Q: What does HISS give for Si on Ga's site near the interface of Al2O3 on Al0.25Ga0.75N(0001) (3.4 Å into the Al0.25Ga0.75N from interface 1, the Ga face, (0001), of Al0.25Ga0.75N against Al2O3) (remark: one site in one model; shallow levels aren't counted)?
A: The stable charge state for EF from EV to EC in Al0.25Ga0.75N is 1 e.

Q: What does TASK give for a three-N-backbonded Ga dangling bond plus OH near the interface between SiO2 and the polar faces of Al0.25Ga0.75N (0.6 Å from interface 1 on the Al0.25Ga0.75N side, metal-face Al0.25Ga0.75N(0001) in contact with SiO2) (remark: one site in one model; shallow levels aren't counted; a lower structure may be missing; the passivant also bonds to other atoms)?
A: The stable charge state for EF from EV to EC in Al0.25Ga0.75N is 0.00 e.

Q: What does r²SCAN give for Si on Ga's site near the interface of Si3N4 on the polar faces of Al0.25Ga0.75N (5.8 Å into the Al0.25Ga0.75N from interface 1, the metal face, (0001), of Al0.25Ga0.75N against Si3N4, at a site bonded to 4 N) (remark: one site in one model; shallow levels aren't counted)?
A: The stable charge state for EF from EV to EC in Al0.25Ga0.75N is 1 e.